At the r2SCAN level, monoclinic CoCu3 in C2/m (remark: doubtful) shows a highest phonon frequency at q = 0 for the cell used in the calculation of 271.9 1/cm. According to PBEsol, tetragonal Zr2Ti2BiSb in I4mm has a formation energy per atom of -0.53 eV/atom. According to PBEsol, tetragonal Pb7SnSe8 in P4/mmm (on the lattice of Pb7SnS8) has a computed bandgap of 0.00 eV. According to MACE-MPA-0 (machine-learned potential), tetragonal CuNiSn in P4/nmm (remark: without LO-TO splitting) has a highest optical phonon frequency at Γ of 190 1/cm. At the optB88-vdW level, Zr2PtS3Se3 in P3m1 shows an effective mass of electrons of 0.60 m_e. According to BLYP+D3(BJ)-ATM, cubic BeZn3Te4 in P-43m (+3% biaxial strain in the (001) plane) has a strain energy Es of 9.792 meV/atom and an avg. in-plane stress (+ = tension) of 1.907 GPa. At the HSE06 level, trigonal HfNbSi2C4 in P3m1 (remark: without LO-TO splitting) shows a highest optical phonon frequency at Γ of 826 1/cm. According to PET-MAD-S 1.6 (machine-learned potential), monoclinic Ac4AsPH4Br2 in C2/m has an arithmetic mean of the Voigt and Reuss shear moduli of 34.35 GPa, a Young's modulus E in the Hill approximation of 81.43 GPa, a highest phonon frequency at q = 0 for the cell used in the calculation of 959.0 1/cm, an energy relative to the composition-weighted average of Ac2PH2Br and Ac2AsH2Br in their P-3m1 forms of 1.530 meV/atom, a Poisson's ratio νH in the Hill approximation of 0.185 and a polycrystalline longitudinal elastic wave velocity vl of 3.518 km s⁻¹.